r2SCAN + SOC run on CsLi2SbS4 [I-42m] finished: SOC-induced valence-band spin splitting = 0.00 meV, conduction-band spin splitting Δc = 0.00 meV
r2SCAN + SOC run on BaPt(CN)4·4H2O [C2/c] finished: SOC-induced valence-band spin splitting = 0.00 meV, spin-splitting parameter α of the valence band = 0.00 eV Å, conduction-band spin splitting Δc = 0.00 meV, linear spin-splitting coefficient of the conduction band = 0.00 eV Å
r2SCAN + SOC run on Pb2ZrF8 [Pnma] finished: SOC-induced valence-band spin splitting = 0.00 meV, spin-splitting parameter α of the valence band = 0.00 eV Å, conduction-band spin splitting Δc = 0.00 meV, linear spin-splitting coefficient of the conduction band = 0.00 eV Å
r2SCAN + SOC run on Cs2NaInH6 [Fm-3m] finished: SOC-induced valence-band spin splitting = 0.00 meV, spin-splitting parameter α of the valence band = 0.00 eV Å, conduction-band spin splitting Δc = 0.00 meV, linear spin-splitting coefficient of the conduction band = 0.00 eV Å
r2SCAN + SOC run on NaGaGeO4 [I-4] finished: SOC-induced valence-band spin splitting = 0.00 meV, conduction-band spin splitting Δc = 0.00 meV
r2SCAN + SOC run on C11H10N4O3 [P-1] finished: SOC-induced valence-band spin splitting = 0.00 meV, spin-splitting parameter α of the valence band = 0.00 eV Å, conduction-band spin splitting Δc = 0.00 meV, linear spin-splitting coefficient of the conduction band = 0.00 eV Å
r2SCAN + SOC run on Ca3SnBr8 [R-3m] finished: SOC-induced valence-band spin splitting = 0.00 meV, spin-splitting parameter α of the valence band = 0.00 eV Å, conduction-band spin splitting Δc = 0.00 meV, linear spin-splitting coefficient of the conduction band = 0.00 eV Å
r2SCAN + SOC run on TlClO3 [R3m] finished: SOC-induced valence-band spin splitting = 0.00 meV, conduction-band spin splitting Δc = 34 meV, linear spin-splitting coefficient of the conduction band = 0.17 eV Å
r2SCAN + SOC run on NaPb2IO6 [P2_1/c] finished: SOC-induced valence-band spin splitting = 0.00 meV, spin-splitting parameter α of the valence band = 0.00 eV Å, conduction-band spin splitting Δc = 0.00 meV, linear spin-splitting coefficient of the conduction band = 0.00 eV Å
r2SCAN + SOC run on K2PbO3 [P63/mcm] finished: SOC-induced valence-band spin splitting = 0.00 meV, spin-splitting parameter α of the valence band = 0.00 eV Å, conduction-band spin splitting Δc = 0.00 meV, linear spin-splitting coefficient of the conduction band = 0.00 eV Å
r2SCAN + SOC run on K2LiSbO4 [I-4] finished: SOC-induced valence-band spin splitting = 7 meV, conduction-band spin splitting Δc = 0.00 meV
r2SCAN + SOC run on BaW2O6(TeO3) [Pnma] finished: SOC-induced valence-band spin splitting = 0.00 meV, spin-splitting parameter α of the valence band = 0.00 eV Å, conduction-band spin splitting Δc = 0.00 meV, linear spin-splitting coefficient of the conduction band = 0.00 eV Å
r2SCAN + SOC run on BaBi4Ti4O15 [I4/mmm] finished: SOC-induced valence-band spin splitting = 0.00 meV, spin-splitting parameter α of the valence band = 0.00 eV Å, conduction-band spin splitting Δc = 0.00 meV, linear spin-splitting coefficient of the conduction band = 0.00 eV Å
r2SCAN + SOC run on K2VS3 [P-1] finished: SOC-induced valence-band spin splitting = 0.00 meV, spin-splitting parameter α of the valence band = 0.00 eV Å, conduction-band spin splitting Δc = 0.00 meV, linear spin-splitting coefficient of the conduction band = 0.00 eV Å
r2SCAN + SOC run on huntite-type YSc3(BO3)4 finished: SOC-induced valence-band spin splitting = 0.00 meV, conduction-band spin splitting Δc = 3 meV
r2SCAN + SOC run on Cs2Li3GaSe4 [Ibam] finished: SOC-induced valence-band spin splitting = 0.00 meV, spin-splitting parameter α of the valence band = 0.00 eV Å, conduction-band spin splitting Δc = 0.00 meV, linear spin-splitting coefficient of the conduction band = 0.00 eV Å